First-principles data

K2BaPu3O12 (space group P-1)
functional: r²SCAN+U
number of 5f electrons per plutonium atom in filled states: 4.8
mean energy of the filled plutonium 5f states measured from the valence band edge: -2.03 eV
number of 2p electrons per oxygen atom in filled states: 4.5
mean energy of the filled oxygen 2p states measured from the valence band edge: -2.39 eV